PtCuAl$_{4}$ (P4/mmm), (101) slab, 10.1 Å thin film; r2SCAN (remark: doubtful: it includes the strain energy of another functional's geometry); surface energy: 1.35 J/m²